Simulation summary

Q: What does RPBE give for a single Rh atom adsorbed on Fe(100) (remark: the same calculation in r2SCAN+rVV10 missed its lab check on metal adatoms)?
A: The E_ad, free-atom reference (negative for exothermic adsorption) is -5.255 eV.

Q: What does RPBE give for a single W adatom on the Ru(0001) surface alloy with 25 at.% Ir in the outermost layer (remark: the same calculation in r2SCAN+rVV10 missed its lab check on metal adatoms; the added element's arrangement is assumed)?
A: The E_ad, free-atom reference (negative for exothermic adsorption) is -6.236 eV.

Task: estimate the GGA-PBEsol result for a single Si adatom on bare InP(110) (remark: not checked against measurements; the adatom is metastable, as it's lower once it enters or rearranges the surface).
Answer: E_ad, free-atom reference (negative for exothermic adsorption) -3.239 eV

Q: What does r2SCAN+rVV10 give for a single W adatom on Mo(110) with Zn in a quarter of its top layer (remark: this method missed its lab check on metal adatoms; the added element's arrangement is assumed)?
A: The E_ad, free-atom reference (negative for exothermic adsorption) is -6.374 eV.

Q: What does r2SCAN+rVV10 give for a single Cr atom adsorbed on W(100) (remark: this method missed its lab check on metal adatoms; the program warned about an electronic state; functionals disagree on its spin; the slab's magnetism may be an artefact)?
A: The E_ad, free-atom reference (negative for exothermic adsorption) is -3.432 eV.

Task: estimate the HSE06+D3(BJ)//r2SCAN+rVV10 result for a single V adatom on monolayer 1T-ZrS2 (remark: the same calculation in r2SCAN+rVV10 missed its lab check on metal adatoms; the program warned about an electronic state; may depend on the cell and k-mesh).
Answer: E_ad, free-atom reference (negative for exothermic adsorption) -3.528 eV

Task: estimate the r2SCAN+rVV10 result for one Pt adatom on the Cu(111) surface biaxially compressed by 1.5% (remark: this method missed its lab check on metal adatoms).
Answer: E_ad, free-atom reference (negative for exothermic adsorption) -4.718 eV

Q: What does RPBE give for a single Ru adatom on Pt(111) under 1.5% of biaxial compression (remark: the same calculation in r2SCAN+rVV10 missed its lab check on metal adatoms)?
A: The E_ad, free-atom reference (negative for exothermic adsorption) is -3.907 eV.